First-principles data

With r2SCAN with HSE06 band edges, we obtain for a VB/diamond(001) Schottky contact (remark: this method failed its lab check) a Schottky barrier height for electrons of 4.07 eV and a Schottky barrier height for holes of 1.23 eV.

With r2SCAN+rVV10 with HSE06 band edges, we obtain for the CaTiO3(001)/Au(111) interface a Schottky barrier height for electrons of 0.96 eV.

Calculations on a ScCo/Ge(111) Schottky contact with r2SCAN with HSE06 band edges (remark: this method failed its lab check) yield a Schottky barrier height for electrons of 0.26 eV and a Schottky barrier height for holes of 0.40 eV.

With r2SCAN with HSE06 band edges, we obtain for a Ni2Si/Ga2AsSb(110) Schottky contact (remark: this method failed a lab check: a barrier's change between two contacts on one III–V crystal; this method failed a lab check: a barrier's change between two nitrides or other such compounds on Si or Ge) a Schottky barrier height for electrons of 0.10 eV and a Schottky barrier height for holes of 0.31 eV.

Calculations on a PdPb2/SiGe(001) Schottky contact with r2SCAN with HSE06 band edges (remark: this method failed its lab check) yield a Schottky barrier height for electrons of 0.76 eV and a Schottky barrier height for holes of 0.27 eV.

With r2SCAN with HSE06 band edges, we obtain for IrGe on InAlP2(001) (remark: this method failed a lab check: a barrier's change between two contacts on one III–V crystal; this method failed a lab check: a barrier's change between two nitrides or other such compounds on Si or Ge) a Schottky barrier height for electrons of 1.31 eV and a Schottky barrier height for holes of 0.93 eV.

With r2SCAN+rVV10 with HSE06 band edges, we obtain for a C15 PrPt2(111)/triclinic Mg2V2O7(001) Schottky contact (remark: this method failed a lab check: a barrier's change between two metals on one substrate; 4f levels left out) a Schottky barrier height for electrons of 0.40 eV and a Schottky barrier height for holes of 3.82 eV.

With r2SCAN with HSE06 band edges, we obtain for a ZrMo2/AlN(000-1) Schottky contact (remark: this method failed its lab check) a Schottky barrier height for electrons of 1.42 eV and a Schottky barrier height for holes of 4.19 eV.

Calculations on a Nb2CS2 contact to ML WS2 with r2SCAN+rVV10 with HSE06 band edges (remark: this method failed a lab check: a barrier's change between two contacts, against spectra) yield a Schottky barrier height for electrons of 1.739 eV and a Schottky barrier height for holes of 0.327 eV.

Calculations on a CoSi2/Si(001) Schottky contact, with Sb segregated at the interface with r2SCAN with HSE06 band edges (remark: this method failed its lab check) yield a Schottky barrier height for electrons of 0.56 eV and a Schottky barrier height for holes of 0.56 eV.

With HSE06, we obtain for S in place of Si at the interface of Ti5Si3(0001) on Si(111) (1.95×10¹⁴ per cm²) (remark: another sort of site lies lower; a lone dopant may differ; an idealized interface; the same calculation in r2SCAN failed its lab check) an electron barrier height of 0.61 eV and a Schottky barrier height for holes of 0.55 eV.

Calculations on a face-centered cubic Pd(100)/1:2 ordered perovskite Ba3MgNb2O9(01-11) Schottky contact with r2SCAN+rVV10 with HSE06 band edges (remark: this method failed a lab check: a barrier's change between two metals on one substrate) yield a Schottky barrier height for electrons of 1.37 eV and a Schottky barrier height for holes of 2.89 eV.

Calculations on a Lu5Si3/Si(001) Schottky contact, with La segregated at the interface with r2SCAN with HSE06 band edges (remark: this method failed its lab check) yield a Schottky barrier height for electrons of 0.26 eV and a Schottky barrier height for holes of 0.86 eV.

With r2SCAN with HSE06 band edges, we obtain for TiB2 on CdTe(110) (remark: this method failed a lab check: a barrier's change between two contacts on one III–V crystal; this method failed a lab check: a barrier's change between two nitrides or other such compounds on Si or Ge) a Schottky barrier height for electrons of -0.10 eV and a Schottky barrier height for holes of 1.35 eV.

Calculations on Si→Se substitution at the PtSi(110)/Si(111) junction interface (1.3 × 10¹⁴ atoms per square centimeter) with HSE06 (remark: an idealized interface; the same calculation in r2SCAN failed its lab check) yield an electron barrier height of 0.50 eV and a Schottky barrier height for holes of 0.65 eV.

With r2SCAN+rVV10 with HSE06 band edges, we obtain for the baddeleyite-structured ZrO2(001)/Tl(0001) interface a Schottky barrier height for electrons of 0.97 eV.

With r2SCAN with HSE06 band edges, we obtain for MoP on Si(111) (remark: this method failed its lab check) a Schottky barrier height for electrons of 0.57 eV and a Schottky barrier height for holes of 0.55 eV.

Calculations on P42/mnm RuO2(100) on Cmcm La3TaO7(001) with r2SCAN+rVV10 with HSE06 band edges (remark: this method failed a lab check: a barrier's change between two metals on one substrate) yield a Schottky barrier height for electrons of 3.22 eV and a Schottky barrier height for holes of 1.71 eV.

Calculations on a TaPd3/GaP(110) Schottky contact with r2SCAN with HSE06 band edges (remark: this method failed its lab check) yield a Schottky barrier height for electrons of 1.19 eV and a Schottky barrier height for holes of 1.05 eV.

With r2SCAN+rVV10 with HSE06 band edges, we obtain for a body-centered cubic Ta(110)/orthorhombic MgB7(010) Schottky contact (remark: this method failed a lab check: a barrier's change between two metals on one substrate) a Schottky barrier height for electrons of 0.85 eV and a Schottky barrier height for holes of 1.31 eV.

With r2SCAN with HSE06 band edges, we obtain for a CoAl/AlGaN2(10-10) Schottky contact (remark: this method failed its lab check) a Schottky barrier height for electrons of 1.28 eV and a Schottky barrier height for holes of 2.90 eV.

With r2SCAN+rVV10 with HSE06 band edges, we obtain for a hexagonal La10Si8O3(10-10)/rhombohedral MoS2(0001) Schottky contact (remark: this method failed a lab check: a barrier's change between two metals on one substrate) a Schottky barrier height for electrons of 0.40 eV and a Schottky barrier height for holes of 1.01 eV.

Calculations on the amorphous Al0.6Sc0.4O0.91N0.39/ML WSe2 insulator-semiconductor interface with r2SCAN with hybrid band edges (remark: a learned potential made the glass; this method failed its lab check) yield a conduction band offset (CBO, barrier for electrons) of 1.585 eV and a valence band offset (VBO, barrier for holes) of 1.494 eV.

When Mo on Si is measured, the Schottky barrier for electrons is 0.68 eV (n-type Si) and the Schottky barrier for holes is 0.42 eV (300 K). With r2SCAN with HSE06 band edges, we obtain for a Mo/Si(001) Schottky contact a Schottky barrier height for electrons of 0.44 eV and a Schottky barrier height for holes of 0.68 eV.

With r2SCAN with HSE06 band edges, we obtain for a Sn/CdZnTe2(001) Schottky contact (remark: this method failed a lab check: a barrier's change between two contacts on one III–V crystal; this method failed a lab check: a barrier's change between two nitrides or other such compounds on Si or Ge) a Schottky barrier height for electrons of 0.63 eV and a Schottky barrier height for holes of 0.85 eV.

With r2SCAN+rVV10 with HSE06 band edges, we obtain for a B2 TmTl(100)/sulvanite-type Cu3VSe4(100) Schottky contact (remark: this method failed a lab check: a barrier's change between two metals on one substrate; 4f levels left out) a Schottky barrier height for electrons of 0.54 eV and a Schottky barrier height for holes of 1.15 eV.

Calculations on a Ti2AlC/H-terminated diamond(001) Schottky contact with r2SCAN with HSE06 band edges (remark: this method failed its lab check) yield a Schottky barrier height for electrons of 4.89 eV and a Schottky barrier height for holes of 0.41 eV.

With r2SCAN+rVV10 with HSE06 band edges, we obtain for P213 CoSi(110) on I4mm BaSrTi2O6(100) [perovskite (110)] (remark: this method failed a lab check: a barrier's change between two metals on one substrate) a Schottky barrier height for electrons of 0.09 eV and a Schottky barrier height for holes of 3.22 eV.

Calculations on a cubic Ca(100)/tetragonal LaCuOS(102) Schottky contact with r2SCAN+rVV10 with HSE06 band edges (remark: this method failed a lab check: a barrier's change between two metals on one substrate) yield a Schottky barrier height for electrons of 0.59 eV and a Schottky barrier height for holes of 2.27 eV.

Calculations on an AuAl2/ZnO(10-10) Schottky contact with r2SCAN with HSE06 band edges (remark: this method failed its lab check) yield a Schottky barrier height for electrons of -0.35 eV and a Schottky barrier height for holes of 2.84 eV.

With r2SCAN+rVV10 with HSE06 band edges, we obtain for a cubic Laves phase PrMg2(100)/monoclinic GaTe(20-1) Schottky contact (remark: this method failed a lab check: a barrier's change between two metals on one substrate; 4f levels left out) a Schottky barrier height for electrons of 1.09 eV and a Schottky barrier height for holes of 0.56 eV.

Calculations on a B1 NdSb(100)/orthorhombic YBO3(100) Schottky contact with r2SCAN+rVV10 with HSE06 band edges (remark: this method failed a lab check: a barrier's change between two metals on one substrate; 4f levels left out) yield a Schottky barrier height for electrons of 2.56 eV and a Schottky barrier height for holes of 4.56 eV.